{"formula": "MgPb4Se5", "sg": "R3m", "xc": "B3LYP+SOC", "calculated E_g (direct) [eV]": 1.740}
{"formula": "LaTaNbIr2", "sg": "F222", "xc": "OFR2", "average volume per atom [Å³/atom]": 20.9}
{"formula": "MgNiSi", "sg": "P4/nmm", "xc": "DFT-LDA", "formation energy per atom [eV per atom]": -0.45}
{"formula": "Li4HF3", "sg": "Pm-3m", "case": "+1.5% [110]/[001] shear strain", "xc": "r2SCAN meta-GGA", "energy relative to the unstrained structure [meV atom⁻¹]": 0.352, "tangential stress [GPa]": 0.941}
{"formula": "CdZn4Se5", "sg": "R3m", "xc": "HSE06 hybrid DFT", "lattice parameter a [angstrom]": 4.086, "lattice constant c [angstrom]": 50.35, "ρ [g/cm³]": 5.261, "average nearest-neighbor distance [angstrom]": 2.482}
{"formula": "Cs4BeBi2", "sg": "R-3m", "xc": "r2SCAN meta-GGA", "formation energy per atom [eV per atom]": -0.44}
{"formula": "Ag2BiAsO6", "sg": "C2", "case": "+2.4% [100] uniaxial strain, lateral dimensions fixed", "xc": "r2SCAN meta-GGA", "average nearest-neighbor distance [angstrom]": 1.981, "shortest Bi nearest-neighbour distance [angstrom]": 2.122, "distance from Bi to its farthest first-shell neighbor [angstrom]": 2.155}
{"formula": "CaRh3SiGe", "sg": "P-6m2", "xc": "N12", "DOS within ~0.2 eV of E_F [states/eV per atom]": 0.369}
{"formula": "La2Al2TeSe3", "sg": "Pm", "xc": "optPBE-vdW", "remark": "without LO-TO splitting", "ω_max(Γ) [cm^-1]": 300}
{"formula": "ordered CdI1.5Cl1.5", "sg": "C2", "case": "under biaxial strain of +3% in the (001) plane", "xc": "DFT (PBEsol)", "remark": "doubtful", "lattice parameter a [angstrom]": 12.99, "b-axis lattice constant [angstrom]": 6.675, "lattice constant c [angstrom]": 10.23, "out-of-plane strain ε_⊥ for the (001) orientation [%]": -2.319}
{"formula": "Li3Ti3Ir3SnSi2", "sg": "Imm2", "case": "under biaxial strain of +0.75% in the (100) plane", "xc": "DSH", "calculated bandgap [eV]": 1.76}
{"formula": "Ti6HfTa2In3", "sg": "Cmmm", "xc": "DFT-LDA", "remark": "doubtful: it includes the strain energy of another functional's geometry", "formation energy per atom [eV per atom]": -0.15}